Simulation summary

TASK gives interstitial-type H defect near the boundary of non-crystalline La2O3 on non-crystalline SiO2 (distance to interface 2 = 1.6 Å, in a-La2O3, local coordination 1 La + 1 O at q = +1, 3 La at q = -1) (remark: one site in one model; the same calculation in HSE06 missed its lab check) a (+1/-1) charge transition level above the a-La2O3 VBM of 2.62 eV.